{"formula": "Mg2S4Sn", "sg": "P4122", "xc": "DFT-HSE06", "theoretical direct band gap [eV]": 2.56, "measured": "Mg2S4Sn (orthorhombic, Pnma): band gap 2.05 eV (approximate)"}
{"formula": "Li6Pb2O7", "sg": "P-1", "xc": "DFT-HSE06", "theoretical direct band gap [eV]": 2.84, "theoretical band gap with SOC [eV]": 2.82}
{"formula": "Mg2Sb4SiI8", "sg": "P3m1", "xc": "DFT-HSE06", "theoretical direct band gap [eV]": 1.35}
{"formula": "AlCs6Sb3", "sg": "P21/m", "xc": "r2SCAN+rVV10", "theoretical direct band gap [eV]": 1.21}